Simulation summary

Crystal  System  Functional  Remark  Core-level Cl 2p3/2 binding energy (from the vacuum level of the adsorbate-free surface, calibrated to one measured line) [eV]
amorphous SiO2 with 4.1 Si-CH3 per nm²  Cl atom (in Cl3Si; bonded to Si; one of 3 alike) of reacted SiCl4 (split into Cl3Si (on O) and Cl (on Si)), coverage 0.69 per nm²  HSE06 ΔSCF on r2SCAN+rVV10 geometries  its lab check passed, but had no case like this; one small patch, and a learned potential made the glass; other products may be lower  205.35